Simulation summary

Crystal	Symmetry	Case	Theory	Remark	Result
wurtzite AlN	P63mc	Ga on Al's site next to Li on Al's site, charge 0, spin 1, about Cs symmetry, nucleus: Ga with 4 N at 1.92 to 1.95 Å, part of the defect, 3.17 Å from the atom with the most spin	DD-PBE0 on HSE06 geometries	-	quadrupole coupling eQVzz/h of ⁶⁹Ga 12.8 MHz; net spin on the atom (in its Voronoi cell) -0.004 electrons
wurtzite GaN	-	As-As pair (As_N–As_N), charge +1, spin 1/2, about Cs symmetry, nucleus: Ga with 3 N at 1.92 to 1.93 Å and 1 As at 2.29 Å, 2.29 Å from the atom with the most spin, mean of 2 alike	PBEsol on HSE06 geometries	-	quadrupole coupling eQVzz/h of ⁶⁹Ga 17.4 MHz; net spin on the atom (in its Voronoi cell) 0.002 electrons
monoclinic Ga2O3	-	H-Zn pair (H_i–Zn_Ga), charge +1, spin 1/2, on the Ga site with 4 O at a mean 1.84 Å, about C1 symmetry, nucleus: Ga with 4 O at 1.81 to 1.91 Å, 1.91 Å from the atom with the most spin	hybrid DFT (HSE06)	-	quadrupole coupling eQVzz/h of ⁶⁹Ga 32.4 MHz; field-gradient asymmetry η 0.63; net spin on the atom (in its Voronoi cell) -0.006 electrons; net s spin on the atom (in its PAW sphere) -0.004 electrons; net p spin on the atom (in its PAW sphere) -0.009 electrons; net d spin on the atom (in its PAW sphere) 0.003 electrons
ZnGaInO4	P2/m, #10	Li-Al pair (Li_Zn–Al_Zn), Ga and Zn ordered in rows, charge +1, spin 1/2, about C1 symmetry, nucleus: Ga with 5 O at 1.87 to 2.12 Å, 1.92 Å from the atom with the most spin	r²SCAN on HSE06 geometries	the sign means little, as η is near 1	quadrupole coupling eQVzz/h of ⁶⁹Ga 9.98 MHz
α-quartz SiO2	P3221, #154	Mg-Ga pair (Mg_Si–Ga_Si), charge 0, spin 1/2, about C1 symmetry, nucleus: Ga with 4 O at 1.74 to 2.21 Å, part of the defect, 3.55 Å from the atom with the most spin	hybrid DFT (HSE06)	-	quadrupole coupling eQVzz/h of ⁶⁹Ga 72.6 MHz; field-gradient asymmetry η 0.24; net spin on the atom (in its Voronoi cell) 0.000 electrons